Simulation summary

1. HfO2 (hafnia) (Pca21, No. 29), substitutional Y impurity at the Hf site, charge +1, spin 1, about C1 symmetry, nucleus: Hf with 7 O at 2.02 to 2.18 Å, 2.18 Å from the atom with the most spin: HSE06 hybrid DFT (remark: a lower, rearranged state exists; the defect's images may have set the spin's place; the electron may be partly the host's own; the isotropic part lacks core polarization) smallest-magnitude principal value of the ¹⁷⁷Hf hyperfine tensor -13.9 MHz, hafnium-177 hyperfine interaction tensor eigenvalue with the middle absolute value -14.6 MHz, ¹⁷⁷Hf principal hyperfine coupling constant (largest in magnitude) -15.4 MHz